formula & symmetry & system & method & remark & result \\
\hline
an isolated pair of neutral Rb and Sb atoms & - & lowest electronic state found & scalar-relativistic r²SCAN & - & E_HOMO at R = 0.3 Å -4.03 eV; E_HOMO at R = 0.35 Å -3.58 eV; E_HOMO at R = 0.4 Å -2.70 eV; E_HOMO at R = 0.45 Å -4.05 eV; E_HOMO at R = 0.5 Å -3.50 eV; E_HOMO at R = 0.6 Å -4.32 eV \\
the gas-phase ion-pair formation e⁻ + HfH2Cl2 → HfHCl2⁺ + H⁻ + e⁻ & - & - & ωB97M-V//ωB97X-D3(BJ) & not checked against measurements & 0 K thermochemical threshold energy 10.13 eV \\
Mo & Im-3m & isolated 1.73 nm thick (100) slab, thickness of 11 atomic planes & PBEsol on rescaled r²SCAN geometries & not checked against measurements & energy per atom relative to the bulk crystal at 0 K 0.397 eV/atom; surface excess energy based on nominal area at 0 K 3.57 J m⁻² \\
Co_3 adsorbed on Si(100)-(2×1) with every dimer terminated as NH₂–Si–Si–H and all NH₂ ends on the same side of the row & - & lowest-energy configuration found, surface reaction allowed & r²SCAN+rVV10 & this method missed its lab check; an atom lies within the surface; may include a change of the surface itself; it reacts with the surface, and a lower structure may well be missing & Eb = [n E_adatom/slab − E_cluster/slab − (n − 1) E_slab]/n 0.07 eV \\
NH₂/H-terminated AlN(10-10) (one NH₂ on each surface Al, one H on each surface N) & - & band of the bend of NH bonded to three Al (the lower in wavenumber of 2 such; 2 modes per cell) at the reacting site before the step N-H* + SiMe3(NMe2) → N-SiMe3* + HNMe2, computational cell 0.9 nm² in area & rev-vdW-DF2 & not checked against measurements & infrared intensity per cell for polarization perpendicular to the surface 0.0 km/mol \\
CH₃-functionalized a-SiO₂ with 4.1 Si-CH₃ sites per nm² & - & C atom (bonded to H, O and 2 C) of intact adsorbed AlMe2(OiPr), at a coverage of 0.69/nm² & HSE06 ΔSCF on r²SCAN+rVV10 geometries & its lab check passed, but had no case like this; one small patch, and a learned potential made the glass & BE(C 1s) relative to E_vac of the surface prior to adsorption (single-line experimental calibration) 291.79 eV \\
CoSi & P2₁3 & point defect Cu_Co & DFT (PBEsol) & not checked against measurements & formation energy relative to the most stable Cu site in the extreme Co-rich limit, where a native defect has zero formation energy 1.79 eV; formation energy relative to the most stable Cu site in the extreme Si-rich limit, where a native defect has zero formation energy 0.00 eV; ΔEf relative to the most stable Cu site (midpoint chemical potentials) 0.00 eV \\
Al-terminated γ-TiAl(110) surface with one topmost-layer Al atom replaced by I & - & Miller indices refer to the four-atom cell & rev-vdW-DF2 & this method missed its lab check on pure metals & substitution energy of I for Al (I referenced to gas-phase HI minus ½ H₂, Al to solid Al) -0.85 eV; segregation energy relative to the equivalent site 5.5 Å below the surface (negative if this site is favored) -3.01 eV \\